Calculated properties

cubic perovskite CsCdF3 in Pm-3m was studied in r2SCAN meta-GGA, where its frequency of the strongest IR mode equals 149 cm⁻¹, its integrated intensity of the strongest infrared absorption band equals 510 km/mol, its total integrated IR intensity equals 974 km/mol and its maximum polar LO phonon wavenumber equals 429 cm⁻¹.

O9 Sn1 V3 in No. 9 was studied in r2SCAN+U and HSE06, where its frequency of the strongest IR mode equals 856 cm⁻¹, its integrated intensity of the strongest infrared absorption band equals 2678 km/mol, its total integrated IR intensity equals 17638 km/mol and its maximum polar LO phonon wavenumber equals 1021 cm⁻¹.

Within r2SCAN meta-GGA, terbium triformate (Tb(HCO2)3) in No. 160 is found to have a frequency of the strongest IR mode of 1600 cm⁻¹, an integrated intensity of the strongest infrared absorption band of 3896 km/mol, a total integrated IR intensity of 7095 km/mol and a maximum polar LO phonon wavenumber of 3065 cm⁻¹.

Within r2SCAN+U and HSE06, SrVF6 in P-1 is found to have a frequency of the strongest IR mode of 601 cm⁻¹, an integrated intensity of the strongest infrared absorption band of 790 km/mol, a total integrated IR intensity of 2947 km/mol and a maximum polar LO phonon wavenumber of 734 cm⁻¹.

iron(III) arsenate (FeAsO4) in No. 74 was studied in r2SCAN+U and HSE06, where its frequency of the strongest IR mode equals 878 cm⁻¹, its integrated intensity of the strongest infrared absorption band equals 876 km/mol, its total integrated IR intensity equals 5161 km/mol and its maximum polar LO phonon wavenumber equals 990 cm⁻¹.

Within r2SCAN+rVV10 and r2SCAN, BaGaAlSe4 in P4/nbm is found to have a frequency of the strongest IR mode of 241 cm⁻¹, an integrated intensity of the strongest infrared absorption band of 561 km/mol, a total integrated IR intensity of 1569 km/mol and a maximum polar LO phonon wavenumber of 411 cm⁻¹.

Within r2SCAN meta-GGA, Ir1 O6 Y3 in No. 148 is found to have a frequency of the strongest IR mode of 411 cm⁻¹, an integrated intensity of the strongest infrared absorption band of 2215 km/mol, a total integrated IR intensity of 7640 km/mol and a maximum polar LO phonon wavenumber of 647 cm⁻¹.

Au2 O11 Se4 in No. 15 was studied in r2SCAN meta-GGA, where its frequency of the strongest IR mode equals 664 cm⁻¹, its integrated intensity of the strongest infrared absorption band equals 1736 km/mol, its total integrated IR intensity equals 9502 km/mol and its maximum polar LO phonon wavenumber equals 914 cm⁻¹.

potassium sulfhydrate (KSH) in No. 11 was studied in r2SCAN meta-GGA, where its frequency of the strongest IR mode equals 138 cm⁻¹, its integrated intensity of the strongest infrared absorption band equals 84.8 km/mol, its total integrated IR intensity equals 238 km/mol and its maximum polar LO phonon wavenumber equals 2647 cm⁻¹.

Mn(dca)2 (MnC4N6) in No. 136 was studied in r2SCAN and HSE06, where its frequency of the strongest IR mode equals 2246 cm⁻¹, its integrated intensity of the strongest infrared absorption band equals 5489 km/mol, its total integrated IR intensity equals 7750 km/mol and its maximum polar LO phonon wavenumber equals 2342 cm⁻¹.

Within r2SCAN+rVV10 and r2SCAN, F5 H9 N3 Ta1 in No. 14 is found to have a frequency of the strongest IR mode of 3492 cm⁻¹, an integrated intensity of the strongest infrared absorption band of 603 km/mol, a total integrated IR intensity of 6075 km/mol and a maximum polar LO phonon wavenumber of 3534 cm⁻¹.

Within r2SCAN meta-GGA, pyrochlore thulium stannate is found to have a frequency of the strongest IR mode of 343 cm⁻¹, an integrated intensity of the strongest infrared absorption band of 3829 km/mol, a total integrated IR intensity of 8032 km/mol and a maximum polar LO phonon wavenumber of 711 cm⁻¹.

O6 Pd1 Sr3 Zn1 in No. 167 was studied in r2SCAN meta-GGA, where its frequency of the strongest IR mode equals 568 cm⁻¹, its integrated intensity of the strongest infrared absorption band equals 1439 km/mol, its total integrated IR intensity equals 6300 km/mol and its maximum polar LO phonon wavenumber equals 640 cm⁻¹.

Within r2SCAN+U and HSE06, C3 Cs1 Mn1 N3 in No. 225 is found to have a frequency of the strongest IR mode of 2034 cm⁻¹, an integrated intensity of the strongest infrared absorption band of 3844 km/mol, a total integrated IR intensity of 11839 km/mol and a maximum polar LO phonon wavenumber of 2111 cm⁻¹.

Within r2SCAN meta-GGA, Ag1 O6 Ta1 W1 in No. 146 is found to have a frequency of the strongest IR mode of 574 cm⁻¹, an integrated intensity of the strongest infrared absorption band of 5721 km/mol, a total integrated IR intensity of 19491 km/mol and a maximum polar LO phonon wavenumber of 998 cm⁻¹.

Within r2SCAN+U and HSE06, Mg1 O6 Sc2 V1 in No. 1 is found to have a frequency of the strongest IR mode of 440 cm⁻¹, an integrated intensity of the strongest infrared absorption band of 1242 km/mol, a total integrated IR intensity of 11626 km/mol and a maximum polar LO phonon wavenumber of 811 cm⁻¹.

F6 Mn4 O1 in No. 137 was studied in r2SCAN+U and HSE06, where its frequency of the strongest IR mode equals 227 cm⁻¹, its integrated intensity of the strongest infrared absorption band equals 1086 km/mol, its total integrated IR intensity equals 3289 km/mol and its maximum polar LO phonon wavenumber equals 556 cm⁻¹.

Within r2SCAN and HSE06, Ca2 O7 Ru2 in No. 46 is found to have a frequency of the strongest IR mode of 555 cm⁻¹, an integrated intensity of the strongest infrared absorption band of 3663 km/mol, a total integrated IR intensity of 22955 km/mol and a maximum polar LO phonon wavenumber of 820 cm⁻¹.

N3 Sc1 W1 in No. 11 was studied in r2SCAN meta-GGA, where its frequency of the strongest IR mode equals 633 cm⁻¹, its integrated intensity of the strongest infrared absorption band equals 4221 km/mol, its total integrated IR intensity equals 11114 km/mol and its maximum polar LO phonon wavenumber equals 977 cm⁻¹.

Within r2SCAN+rVV10 and r2SCAN, Cs1 Er1 Te3 Zn1 in No. 63 is found to have a frequency of the strongest IR mode of 105 cm⁻¹, an integrated intensity of the strongest infrared absorption band of 229 km/mol, a total integrated IR intensity of 769 km/mol and a maximum polar LO phonon wavenumber of 199 cm⁻¹.

C4H12BKO12Sr in No. 1 was studied in r2SCAN+rVV10 and r2SCAN, where its frequency of the strongest IR mode equals 3264 cm⁻¹, its integrated intensity of the strongest infrared absorption band equals 1949 km/mol, its total integrated IR intensity equals 20748 km/mol and its maximum polar LO phonon wavenumber equals 3762 cm⁻¹.

Within r2SCAN meta-GGA, orthorhombic perovskite strontium tin oxide in No. 62 is found to have a frequency of the strongest IR mode of 625 cm⁻¹, an integrated intensity of the strongest infrared absorption band of 470 km/mol, a total integrated IR intensity of 3678 km/mol and a maximum polar LO phonon wavenumber of 729 cm⁻¹.

Within r2SCAN+rVV10 and HSE06, Mn1 O6 Pd2 in No. 162 is found to have a frequency of the strongest IR mode of 503 cm⁻¹, an integrated intensity of the strongest infrared absorption band of 4755 km/mol, a total integrated IR intensity of 7210 km/mol and a maximum polar LO phonon wavenumber of 660 cm⁻¹.

Within r2SCAN+U and HSE06, Ba2 Ca1 Cr2 O6 in No. 139 is found to have a frequency of the strongest IR mode of 331 cm⁻¹, an integrated intensity of the strongest infrared absorption band of 3953 km/mol, a total integrated IR intensity of 10229 km/mol and a maximum polar LO phonon wavenumber of 663 cm⁻¹.